chalcopyrite CdSiAs2 (I-42d, tetragonal) by r²SCAN → hydrogenic donor binding energy 5.6 meV, orbit radius of a donor electron in the hydrogenic model 92.3 Å, static dielectric constant for point-charge screening 13.9
CsMg2RhTa3O11(OH) (P-1) by r²SCAN → calculated band gap E_g 2.4 eV
ordered Hg0.8Cd0.2Te (P21, monoclinic) by r²SCAN+rVV10 → ρ 6.69 g/cm^3, formation energy with respect to competing phases 45 meV per atom, E_coh per atom 1.87 eV/atom
ordered Co3Ge0.5Si0.5 (P-3m1, trigonal) by r²SCAN → shear modulus 67 GPa, modulus of elasticity 181 GPa
La2Rh2Au (Cmmm, orthorhombic) by r²SCAN → V/N 23 Å^3/atom
ordered K0.5Na0.5BaB6Se (C2221, orthorhombic) by r²SCAN → net magnetic moment μ 0.0 μB per atom
GaCr14Te28 (P-3) by r²SCAN+rVV10 (remark: the magnetic order is undecided) → max. atomic moment 3.09 Bohr magnetons, net magnetization 0.00 T, magnitude of the spin polarisation of the Fermi-level density of states 0.00 %, energy gain of the FM state over the most stable alternative spin configuration -2 meV per magnetic atom
La4ThSe4S4 (I-4, tetragonal) by r²SCAN+rVV10 → V/N 26 Å^3/atom
MgSi4As18 (Pbam, orthorhombic) by r²SCAN+rVV10 → V/N 26 Å^3/atom
L12 Pt3Pb by r²SCAN → ρ 19.19 g/cm^3, formation energy with respect to competing phases 36 meV per atom, E_coh per atom 5.08 eV/atom, total density of states (TDOS) at E_F 0.29 per eV per atom
Rh3Bi2Te (Cmcm, orthorhombic) by r²SCAN → shear modulus 42 GPa, modulus of elasticity 114 GPa
Li6MgTe4 (Fd-3m, cubic) by r²SCAN+rVV10 → DOS effective mass of electrons m_de 0.80 m_0, hole density-of-states effective mass 3.18 m_0, minimum interband spacing to the next-higher band over near-edge electron states 0.00 eV, lightest principal electron mass 0.37 m_0, largest principal value of the conduction-band effective mass tensor 0.37 m_0, energy of the lowest opposite-spin conduction state above the conduction band minimum 0.00 eV